First-principles data

With HSE06 on r²SCAN geometries, we obtain for an O atom (neighbours In at 2.17 Å (which has 5 O), In at 2.22 Å (5 O), In at 2.28 Å (4 O), In at 2.32 Å (6 O); 3.64 Å from the defect) at an O vacancy (charge 0; the missing O was bonded to 3 In; nearest metals In at 1.5 Å, In at 1.8 Å, In at 3.0 Å, In at 3.6 Å and In at 3.7 Å) in amorphous In2O3 (remark: such values missed their lab check; a learned potential made the glass; the sign means little, as η is near 1) an electric quadrupole coupling constant C_Q of the O-17 nucleus of -1.47 MHz and a ηQ of 0.72.